DFT results

With r2SCAN ΔSCF on r2SCAN+rVV10 geometries, we obtain for a surface O atom (bonded to H and Hf, and to Ge of the adsorbate; 0.1 Å below the adsorbate-free surface's top heavy atom; one of 2 alike) beside intact adsorbed GeCl4 on amorphous HfO2 with 6.7 OH per nm² (coverage 0.84 per nm²) (remark: its lab check passed, but had no case like this; one small patch, and a learned potential made the glass; at best metastable, as a reacted form is lower) an O 1s binding energy (referenced to the vacuum level of the adsorbate-free surface, calibrated to one measured line) of 536.69 eV, a ΔBE(O 1s) vs. the substrate peak of 2.34 eV, an initial-state component of the O 1s binding energy shift with respect to the substrate line of 1.29 eV and a final-state relaxation term in BE(O 1s) − BE(substrate O 1s) of 1.05 eV.
Calculations on a surface O atom (bonded to Si, and to Al of the adsorbate; 0.4 Å below the adsorbate-free surface's top heavy atom) beside the adsorbed product of the step O-H* + (O)2AlMe* → (O)3Al* + CH4 (earlier: AlMe3 monomer binds at O-H and loses Me as CH4, then the grafted group loses Me as CH4 to another O-H) on amorphous SiO₂ with 4.1 OH groups/nm² (adsorbate coverage of 0.69 per nm²) with r2SCAN ΔSCF on r2SCAN+rVV10 geometries (remark: its lab check passed, but had no case like this; one small patch, and a learned potential made the glass; the surface is metastable, as it has a lower form; the product may have lower forms) yield an O 1s binding energy (referenced to the vacuum level of the adsorbate-free surface, calibrated to one measured line) of 537.36 eV, a ΔBE(O 1s) vs. the substrate peak of -0.85 eV, an initial-state component of the O 1s binding energy shift with respect to the substrate line of -1.04 eV and a final-state relaxation term in BE(O 1s) − BE(substrate O 1s) of 0.19 eV.
Calculations on an O atom (bonded to H and C; donating an H bond to F) of intact adsorbed HCOOH on F-covered anatase TiO₂(101) surface with 5.2 nm⁻² terminal and 5.2 nm⁻² bridging F (adsorbate coverage of 0.86 per nm²) with HSE06 ΔSCF on r2SCAN+rVV10 geometries (remark: its lab check passed, but had no case like this) yield an O 1s binding energy (referenced to the vacuum level of the adsorbate-free surface, calibrated to one measured line) of 541.02 eV and a ΔBE(O 1s) vs. the substrate peak of 3.48 eV.
With r2SCAN ΔSCF on r2SCAN+rVV10 geometries, we obtain for a surface O atom (bonded to 2 Zr, and to C of the adsorbate; 0.1 Å above the adsorbate-free surface's top heavy atom) beside intact adsorbed W(CO)6 on pristine monoclinic ZrO₂(1̄11) (adsorbate coverage of 0.75 per nm²) (remark: its lab check passed, but had no case like this) an O 1s binding energy (referenced to the vacuum level of the adsorbate-free surface, calibrated to one measured line) of 536.46 eV, a ΔBE(O 1s) vs. the substrate peak of 1.31 eV, an initial-state component of the O 1s binding energy shift with respect to the substrate line of 0.72 eV and a final-state relaxation term in BE(O 1s) − BE(substrate O 1s) of 0.59 eV.
With PBEsol ΔSCF on r2SCAN+rVV10 geometries, we obtain for an O atom (in C5HF6O2; bonded to C, and to Zn of the surface; one of 2 alike) of reacted hexafluoroacetylacetone (enol) (split into C5HF6O2 (on Zn) and H (on O)) on pristine (101̄0)-oriented slab of wurtzite-phase ZnO (adsorbate coverage of 0.75 per nm²) (remark: its lab check passed, but had no case like this; other products may be lower) an O 1s binding energy (referenced to the vacuum level of the adsorbate-free surface, calibrated to one measured line) of 537.26 eV and a ΔBE(O 1s) vs. the substrate peak of 1.65 eV.